Simulation summary

- SnIrO₄ (P2/m): r²SCAN+rVV10 (remark: the magnetic order is undecided) maximum magnetic moment on an individual atom 0.23 Bohr magnetons, net magnetization 0.00 T, absolute DOS spin polarization at EF 0.00 %, energy of the lowest non-ferromagnetic order relative to the ferromagnetic state -1 meV per magnetic atom
- KCuCl3 (Ibam): r²SCAN+U maximum magnetic moment on an individual atom 0.49 Bohr magnetons, net magnetization 0.00 T, energy of the lowest non-ferromagnetic order relative to the ferromagnetic state -112.7 meV per magnetic atom
- HfMo₂O₅ (C2/c): r2SCAN (remark: the magnetic order is undecided) maximum magnetic moment on an individual atom 0.75 Bohr magnetons, net magnetization 0.00 T, absolute DOS spin polarization at EF 0.00 %
- Fe₂ScIrO₆ (P-3m1): r2SCAN maximum magnetic moment on an individual atom 3.59 Bohr magnetons, net magnetization 0.00 T, energy of the lowest non-ferromagnetic order relative to the ferromagnetic state -256 meV per magnetic atom
- MnFeSnSe₃ (Pm): r²SCAN+rVV10 (remark: the magnetic order is undecided) maximum magnetic moment on an individual atom 4.39 Bohr magnetons, net magnetization 0.00 T, absolute DOS spin polarization at EF 3 %, energy of the lowest non-ferromagnetic order relative to the ferromagnetic state -119 meV per magnetic atom
- MoMn₃AlAs₄ (Cm): r²SCAN+rVV10 (remark: the magnetic order is undecided) maximum magnetic moment on an individual atom 3.97 Bohr magnetons, net magnetization 0.73 T, absolute DOS spin polarization at EF 14 %, energy of the lowest non-ferromagnetic order relative to the ferromagnetic state -1 meV per magnetic atom
- Li₃CoFeS₄ (Cm): r2SCAN maximum magnetic moment on an individual atom 3.52 Bohr magnetons, net magnetization 0.00 T, energy of the lowest non-ferromagnetic order relative to the ferromagnetic state -166 meV per magnetic atom
- CdMn₂WO₆ (R3): r²SCAN+U+rVV10 maximum magnetic moment on an individual atom 4.20 Bohr magnetons, net magnetization 0.00 T, energy of the lowest non-ferromagnetic order relative to the ferromagnetic state -9 meV per magnetic atom
- Cs2OsBr6 (I4/mmm): r²SCAN+rVV10 maximum magnetic moment on an individual atom 1.27 Bohr magnetons, net magnetization 0.00 T, energy of the lowest non-ferromagnetic order relative to the ferromagnetic state -14 meV per magnetic atom
- Y₄CoSi₂ (Pm): r2SCAN maximum magnetic moment on an individual atom 1.61 Bohr magnetons, net magnetization 0.09 T, absolute DOS spin polarization at EF 45 %
- Li8Mn3Ti4O15 (Cmc21): r²SCAN+U maximum magnetic moment on an individual atom 3.83 Bohr magnetons, net magnetization 0.00 T, energy of the lowest non-ferromagnetic order relative to the ferromagnetic state -253 meV per magnetic atom
- Cd₃RhO₆ (Ia-3): r2SCAN maximum magnetic moment on an individual atom 0.98 Bohr magnetons, net magnetization 0.00 T, energy of the lowest non-ferromagnetic order relative to the ferromagnetic state -46 meV per magnetic atom